First-principles data

ZnPdZr₆ in Pm3̄, No. 200 was studied in SevenNet-0 (machine-learned potential), where its formation energy equals -0.2 eV atom⁻¹.
InNbTiC in P6₃mc, No. 186 was studied in GGA-PBE, where its formation energy equals -0.6 eV atom⁻¹.